{"compound": "a-InGaZnO4 (cooling rate 270 K/ps)", "system": "O atom (of a hydroxyl; neighbours Zn at 1.97 Å (which has 4 O), Zn at 2.06 Å (4 O), Ga at 2.10 Å (5 O); H at 0.984 Å; 0.98 Å from the defect) at interstitial H (charge +1; as a hydroxyl; nearest metals Zn at 2.3 Å, Zn at 2.5 Å, Ga at 2.7 Å, Ga at 3.0 Å and In at 3.0 Å), 1 eV broadening, energies calibrated against the measured ZnO peak", "method": "r2SCAN with half a core hole", "remark": "such values missed their lab check; a learned potential made the glass", "O K-edge absorption onset at a cross section of 0.25 Mb [eV]": 534.00, "O K-edge XAS centroid (528–548 eV) [eV]": 540.23, "O K-edge NEXAFS peak position (1st of 2) [eV]": 536.9, "O K-edge photoabsorption peak location (no. 2 of 2) [eV]": 540.5}